DFT results

At the r2SCAN+U level, LaMoO₃ in Pnma, orthorhombic (temperature: 300) shows a relative weight of four-phonon processes in the scattering of heat-conducting phonons at 300 K (r2SCAN+U Boltzmann transport) of 8.1 % and a thermal-conductivity-weighted median phonon mean free path Λ50 at 300 K (Boltzmann transport, r2SCAN with Hubbard U) of 41.9 nm.